Simulation summary

Formula & Space group & Case & Theory & Remark & Result \\
\hline
ScSiO & No. 166 & - & r2SCAN & - & hole effective mass (harmonic mean over directions) 0.864 mₑ; median photon energy of the optical transitions 3.809 eV \\
NaAgIn$_{2}$Se$_{4}$ & No. 39 & - & r2SCAN & - & hole effective mass (harmonic mean over directions) 1.131 mₑ \\
Kr & No. 229 & - & HSE06+D3 & doubtful & hole effective mass (harmonic mean over directions) 2.877 mₑ \\
Mg$_{6}$GeO$_{8}$ & No. 225 & +1.6% biaxial strain in (001), no Poisson relaxation & HSE06 & doubtful: two programs disagree under PBEsol & hole effective mass (harmonic mean over directions) 1.357 mₑ \\
CaTeO$_{4}$ & No. 88 & - & PBEsol+D3(BJ) & doubtful & hole effective mass (harmonic mean over directions) 1.925 mₑ \\
CdTiP2O8 & C2/m & - & r2SCAN & - & hole effective mass (harmonic mean over directions) 2.207 mₑ \\
In2S3 & R-3c & +1.5% uniaxial strain along [0001] & r2SCAN & - & hole effective mass (harmonic mean over directions) 0.699 mₑ; strain energy 1.447 meV/atom; uniaxial normal stress (compression negative) 1.402 GPa \\
BaZrN2 & P4/nmm & +3% uniaxial strain along [001], other dimensions held & r2SCAN & - & hole effective mass (harmonic mean over directions) 0.551 mₑ; strain energy 5.964 meV/atom; uniaxial normal stress (compression negative) 3.582 GPa \\
C$_{9}$H$_{5}$N & No. 2 & +3% biaxial strain in (010), no Poisson relaxation & rVV10 & - & hole effective mass (harmonic mean over directions) 3.161 mₑ; strain energy 3.037 meV/atom; mean in-plane stress σ$_{∥}$ (positive = tensile) 1.223 GPa \\
Sr$_{2}$GeO$_{4}$ & No. 70 & +0.8% [100] uniaxial strain & PBEsol & doubtful & hole effective mass (harmonic mean over directions) 1.822 mₑ \\
V2AgO6 & P-1 & - & r2SCAN & doubtful & hole effective mass (harmonic mean over directions) 4.023 mₑ \\
MgIn$_{2}$Se$_{2}$S$_{2}$ & No. 5 & - & MS2 & - & hole effective mass (harmonic mean over directions) 0.534 mₑ \\